Calculated properties

Compound, Space group, Case, Functional, "Band gap of the bands used, in HSE06 with spin-orbit coupling [eV]"
BaSe2, C2/c, "temperature: 600, bands: hse06, carriers: electrons, doping: 19", r²SCAN's bands fitted to HSE06's (with spin-orbit coupling), 1.58
MgPo, R-3m, "temperature: 900, bands: hse06, carriers: electrons, doping: 19", r²SCAN's bands fitted to HSE06's (with spin-orbit coupling), 0.27
Ba4In2Te2Se5, P4/mbm, -, r²SCAN's bands fitted to HSE06's (with spin-orbit coupling), 2.49
ordered Mg0.25Zn0.75Te, I-42m, -, r²SCAN's bands fitted to HSE06's (with spin-orbit coupling), 2.17
ullmannite-type BiIrS, -, "temperature: 600, bands: hse06, carriers: holes, doping: 19", r²SCAN's bands fitted to HSE06's (with spin-orbit coupling), 1.23
ordered GeSe0.5S0.5, R3m, "temperature: 600, bands: hse06, carriers: holes, doping: 19", r²SCAN's bands fitted to HSE06's (with spin-orbit coupling), 0.40
NaLiAg6Ni2Pd2O12, R3, "temperature: 600, bands: hse06, carriers: electrons, doping: 19", r²SCAN's bands fitted to HSE06's (with spin-orbit coupling), 1.58
HgCd2ZnSb4, P21, "temperature: 600, bands: hse06, carriers: holes, doping: 19", r²SCAN's bands fitted to HSE06's (with spin-orbit coupling), 0.26
half-Heusler ScPtSb, F-43m, -, r²SCAN's bands fitted to HSE06's (with spin-orbit coupling), 0.79
Ba3BN3, P212121, "temperature: 900, bands: hse06, carriers: electrons, doping: 19", r²SCAN's bands fitted to HSE06's (with spin-orbit coupling), 1.77
CaPb4Se5, I4/m, "temperature: 600, bands: hse06, carriers: electrons, doping: 19", r²SCAN's bands fitted to HSE06's (with spin-orbit coupling), 0.91
ZnSiSb2, I-42d, "temperature: 600, bands: hse06, carriers: electrons, doping: 19", r²SCAN's bands fitted to HSE06's (with spin-orbit coupling), 1.02